Formula	Space group	measured	Functional	Incompressibility [GPa]
1T-NbS2	P-3m1, trigonal	NbS2 (phase not stated): bulk modulus = 57 GPa	GFN1-xTB (tight binding)	80
Mn4WTi	P-3m1, trigonal	-	MACE-MPA-0 (machine-learned potential)	199
Al2Zn2FeMn3	Fmmm, orthorhombic	-	PBEsol	142
ZnCa2O3	P-3m1, trigonal	-	LDA	150
Ag3Pd4Ta2	C2/m, monoclinic	-	PET-OMat-S (machine-learned potential)	167
1T-TaTe2	P-3m1, trigonal	-	LDA	56
Na6H4ClF	C2/m, monoclinic	-	PBEsol	25
ZnPd2Ba	Pmmn, orthorhombic	-	SevenNet-l3i5 (machine-learned potential)	42